Calculated properties

Crystal; Space group; System; Functional; Electronic DOS in a window of about ±0.4 eV centered on the Fermi energy [states/eV per atom]
Ta₃WS₇Se; Cm; neutral interstitial S, 36-site supercell; r2SCAN; 0.473
Y₃IrPd₂Al₃; P31m; neutral Al antisite on the Y site, 27-site supercell; HSE12s; 0.532
Ta3NbC4; R-3m; -; r2SCAN; 0.313
RuIrNi2Al4; R-3m; neutral Ir vacancy, 32-atom cell; LDA; 0.411